Calculated properties

At the rev-vdW-DF2 with HSE06 band edges level, N on As's site in Al8SbAs7 in F-43m (an ordered alloy, on the 24g site with 4 Al neighbours at a mean 2.47 Å, with the pure elements as reservoirs) (remark: not checked against measurements) shows a formation energy with Fermi level in mid gap of -0.09 eV and a most stable charge with Fermi level in mid gap of 0.00 e.

At the r²SCAN+rVV10 level, Na/Ta co-doped BaTiO3 perovskite (1 Na replacing Ba and 1 Ta replacing Ti per 8 f.u.) (one special quasirandom structure, stress-free) (remark: not checked against measurements) shows an energy relative to 0.875 perovskite BaTiO3 + 0.125 perovskite NaTaO3 of 56.0 meV per formula unit.

At the DFT (PBEsol) level, the band of the Ga-Cl stretch of Cl bonded to Ga (one mode per cell) at the reacting site after the step MoO2Cl2 → MoO2Cl* + Cl* on bare GaAs(110) (1.4 nm² cell) (remark: the product may have lower forms) shows a harmonic wavenumber of 361 cm-1.

At the DFT (PBEsol) level, the band of the symmetric Si-N stretch of N bonded to two C and Si (mixed with the Si-C stretch of CH3 bonded to Si; symmetric N-C stretch of CH3 bonded to N; one mode per cell) at the reacting site after the step O-H* + SiMe2(NMe2)2 → O-SiMe(NMe2)2* + CH4 on α-cristobalite SiO2(101) surface with 4.9 single silanol groups per nm² (in-plane cell area of 1.6 nm²) (remark: the product may have lower forms) shows a mean length of the stretching bonds of 1.754 Å.

At the optB88-vdW//rev-vdW-DF2 level, CH3CH(CH3)OH* → CH3CH(CH2)OH* + H* on Rh(111) precovered with 9.9 F/nm² (in-plane cell area 1.01 nm²) (remark: the same calculation in rev-vdW-DF2 missed its lab check on clean surfaces' barriers; any barrier to entering the layer is left out) shows an energy of the transition state relative to the gas-phase reactant of -0.83 eV.

At the LAK on r²SCAN geometries level, GaP (F-43m) with Mg on 1.56% of the Ga sites (3.9×10²⁰ cm⁻³) (periodic array of neutral dopants, at the undoped r2SCAN lattice, no spin-orbit coupling) (remark: not checked against measurements) shows a shift of the valence band edge on doping (aligned at the host's cores) of 0.046 eV, a spectral weight kept by the valence band edge of 96 %, a share of the valence band edge on Mg of 0.4 %, a shift of the conduction band edge on doping (aligned at the host's cores) of 0.029 eV, a spectral weight kept by the conduction band edge of 99 % and a share of the conduction band edge on Mg of 0.1 %.

At the RPBE+D4 level, N dopant at the coincidence-site-lattice interface between Mo(110) and two stacked graphene sheets (solute coverage of one atom per 1.12 nm², surface unit cells matched 16:22, relative rotation 6.2°, -0.1% and -2.6% strain on graphene) (remark: not checked against measurements; an idealized interface, with no sites tried inside the graphene; its dispersion energy is unsure; its electronic state is unsure) shows a segregation energy from an interstitial site in bulk Mo (negative if bound) (most stable site) of -1.54 eV.

According to r²SCAN ΔSCF on r²SCAN+rVV10 geometries, a surface N atom (bonded to 2 H and Si, and to Hf of the adsorbate; donating an H bond to N; level with the adsorbate-free surface's top heavy atom; one of 2 alike) beside intact adsorbed Hf(NMe2)4 on NH2/NH-terminated β-Si3N4(10-10) with 4.5 NH2 nm⁻² and 4.5 NH nm⁻² (at a coverage of 0.76/nm²) (remark: its lab check passed, but had no case like this) has a core-level N 1s binding energy (from the vacuum level of the adsorbate-free surface, calibrated to one measured line) of 402.31 eV, a core-level N 1s binding-energy shift (relative to the substrate's own line) of 0.96 eV, an initial-state part of the N 1s shift (relative to the substrate's own line) of 0.40 eV and a final-state (screening) part of the N 1s shift (relative to the substrate's own line) of 0.56 eV.

According to DFT (r2SCAN), an Sb atom inserted into amorphous Ru70Ta30 (relaxation started from the biggest holes in the network, averaged over sites) (remark: a learned potential made the glass) has a Bader charge of Sb (at rest) of -0.04 e, a Bader volume of Sb (at rest) of 17.9 Å³, a magnetic moment of Sb (at rest) of 0 μB and a distance from Sb to its nearest atom (at rest) of 2.57 Å.

According to BEEF-vdW on rev-vdW-DF2 geometries, an ordered monolayer of the sulfonic acid C10H5F17O3S (R-SO3H → RSO3* + ½ H2, R = 1H,1H,2H,2H-perfluorodecyl) on pristine Ta(110) (Γ = 3.26 molecules nm⁻², 1/cell) (remark: this kind of calculation missed its lab check; such changes were mostly too negative) has a change in work function on coating of -1.23 eV.

According to ωB97M-V/C-PCM//B3LYP-D4, the cleavage of the Ge–Si bond by aqueous HF2⁻ in the Ge(OH)F2-SiH3 cluster model of SiGe (3 additional explicit water molecules, 1 M etchant, associative mechanism) (remark: this method missed its lab check; the change with temperature is unreliable; ωB97M-V's barriers for Ge and SiGe are far above those from measured etch rates) has a log10 of the Eyring rate per bond in s⁻¹ (80 °C, 1 mol/L of etchant) of -9.7.

According to rev-vdW-DF2, a parallel-stacked MgCl2 (top)/HfS2 (bottom) bilayer in the AbC AbC configuration (stacking listed bottom to top, anions in uppercase, layers strained to a common in-plane lattice constant) (remark: not checked against measurements) has an interlayer spacing between the facing atomic planes of 3.048 Å, an electrostatic potential step (vacuum above minus below) of 101.3 mV, an interlayer shear mode of rigid layers of 19.0 cm-1 and an interlayer breathing mode of rigid layers of 38.8 cm-1.